* bare TiN(100), reaction MoCl5 → MoCl4* + Cl* at a full inhibitor layer of benzotriazole (bound by benzotriazole → C6H4N3* + ½ H2; 5.0 per nm²), less one molecule per cell,, 1.78 nm² cell: r2SCAN+rVV10 reacting Mo-Cl distance at the transition state 3.51 Å, reacting Cl-Ti distance at the transition state 2.68 Å